{"formula": "AuSb₂GaTe₅", "sg": "P3̄m1", "xc": "r2SCAN meta-GGA", "DOS near EF (about ±0.4 eV) [states/eV per atom]": 0.446}
{"formula": "Ta₂SSe₃", "sg": "Pm", "xc": "PBE+D3(BJ)", "remark": "doubtful: the average over energy may be far from the value at the Fermi level itself, and can even change the other way", "DOS near EF (about ±0.4 eV) [states/eV per atom]": 0.614}
{"formula": "WSnS₄", "sg": "Imma", "case": "ε_biax = -3% in the (001) plane, all other strains zero", "xc": "r2SCAN meta-GGA", "DOS near EF (about ±0.4 eV) [states/eV per atom]": 0.387}
{"formula": "PdNi₇Ge₇Si", "sg": "Pm", "case": "+1.6% equibiaxial strain in (001)", "xc": "GGA-PBEsol", "DOS near EF (about ±0.4 eV) [states/eV per atom]": 0.344}
{"formula": "pyrite palladium diselenide", "case": "uniaxial strain ε = -3% along [111]", "xc": "rev-vdW-DF2", "DOS near EF (about ±0.4 eV) [states/eV per atom]": 0.566}
{"formula": "V₃Al₂N", "sg": "P4₁32", "xc": "revPBE", "DOS near EF (about ±0.4 eV) [states/eV per atom]": 0.607}
{"formula": "LiHgSi₁₂", "sg": "P6/mmm", "xc": "GFN1-xTB (tight binding)", "DOS near EF (about ±0.4 eV) [states/eV per atom]": 0.469}
{"formula": "La₂PbSnS₆", "sg": "P2₁/c", "case": "[100] axis strained by -3.6%, remaining dimensions unchanged", "xc": "RPBE", "DOS near EF (about ±0.4 eV) [states/eV per atom]": 0.215}
{"formula": "CoPtSi4", "sg": "R-3m", "xc": "DFT-LDA", "DOS near EF (about ±0.4 eV) [states/eV per atom]": 0.233}
{"formula": "TaAl₁₂", "sg": "Im3̄", "xc": "revTPSS", "DOS near EF (about ±0.4 eV) [states/eV per atom]": 0.457}
{"formula": "Zn₃PAs", "sg": "Cmme", "case": "at 16 GPa", "xc": "r2SCAN meta-GGA", "DOS near EF (about ±0.4 eV) [states/eV per atom]": 0.119}
{"formula": "Ni₄SiGe₃", "sg": "Pmn2₁", "case": "uniaxial strain ε = -1.5% along [001]", "xc": "WC", "DOS near EF (about ±0.4 eV) [states/eV per atom]": 0.299}
{"formula": "RbTe₂O₆", "sg": "Fd3̄m", "case": "same cell size and shape as CsTe₂O₆", "xc": "r2SCAN meta-GGA", "DOS near EF (about ±0.4 eV) [states/eV per atom]": 0.058}
{"formula": "Ta₅Pt₃Si₈", "sg": "Pm", "xc": "LAK", "DOS near EF (about ±0.4 eV) [states/eV per atom]": 0.341}
{"formula": "ZrHf₇Si₈", "sg": "Pmmm", "case": "at 4 GPa", "xc": "DFT-LDA", "DOS near EF (about ±0.4 eV) [states/eV per atom]": 0.497}
{"formula": "Co₈SiGe₃", "sg": "P6̄m2", "xc": "GGA-PBE", "remark": "doubtful: the average over energy may be far from the value at the Fermi level itself, and can even change the other way", "DOS near EF (about ±0.4 eV) [states/eV per atom]": 1.209}
{"formula": "ScAl₆C₂Te₂", "sg": "Pm", "xc": "r2SCAN meta-GGA", "DOS near EF (about ±0.4 eV) [states/eV per atom]": 0.269}
{"formula": "Co2Si-type dinickel germanide", "case": "-1% equibiaxial strain in (100)", "xc": "GGA-PBE", "DOS near EF (about ±0.4 eV) [states/eV per atom]": 0.472, "energy relative to the unstrained structure [meV per atom]": 1.407, "average in-plane stress (σxx + σyy)/2 (tensile > 0) [GPa]": -2.024}
{"formula": "manganese disulfide", "sg": "Pa3̄", "case": "uniaxial strain ε = -0.75% along [111]", "xc": "GGA-PBEsol", "DOS near EF (about ±0.4 eV) [states/eV per atom]": 0.636, "electron spin polarization in an energy window around EF [%]": -94.55, "maximum site-projected spin moment [Bohr magnetons]": 1.108, "energy relative to the unstrained structure [meV per atom]": 0.532, "uniaxial stress σ (positive in tension) [GPa]": -1.548, "experiment": "unstrained MnS2 (pyrite, Pa-3): ordered moment = 5 μB (for Mn)"}
{"formula": "ZrWAlC", "sg": "P-6m2", "xc": "GGA-PBEsol", "DOS near EF (about ±0.4 eV) [states/eV per atom]": 0.507}
{"formula": "CaMg₁₄Zr", "sg": "P6̄m2", "xc": "DFT-LDA", "DOS near EF (about ±0.4 eV) [states/eV per atom]": 0.567}
{"formula": "Ag₂V₃S₆Te", "sg": "P6̄2m", "case": "uniaxial strain ε = -2.4% along [11̄00]", "xc": "GGA-PBEsol", "DOS near EF (about ±0.4 eV) [states/eV per atom]": 0.419, "energy relative to the unstrained structure [meV per atom]": 4.950, "uniaxial stress σ (positive in tension) [GPa]": -4.006}
{"formula": "VNbO₄", "sg": "Pmma", "xc": "BLYP", "DOS near EF (about ±0.4 eV) [states/eV per atom]": 0.421, "electron spin polarization in an energy window around EF [%]": 46.28, "maximum site-projected spin moment [Bohr magnetons]": 1.423}
{"formula": "V₅B₂Si", "sg": "I4/mcm", "case": "ε_biax = +1.6% in the (100) plane, all other strains zero", "xc": "GGA-PBEsol", "DOS near EF (about ±0.4 eV) [states/eV per atom]": 0.486, "energy relative to the unstrained structure [meV per atom]": 9.928, "average in-plane stress (σxx + σyy)/2 (tensile > 0) [GPa]": 8.755}